Calculated properties

1. Al3Ga3P5As (space group P1): GW (G0W0@r2SCAN) theoretical E_g 2.37 eV
2. Nb8In(1 1 0) slab (space group I4/mmm), 20.8 Å slab: optB88-vdW DOS within ~0.2 eV of E_F 1.132 states/eV per atom
3. Cd3ZnS3Te (space group P3m1): PET-OMAD-S+D3(BJ) (machine-learned potential) (remark: without LO-TO splitting) highest-frequency Γ mode without LO–TO splitting 330 cm-1
4. BaSrRu2O6 (space group I-42m): HSE06 theoretical E_g 0.00 eV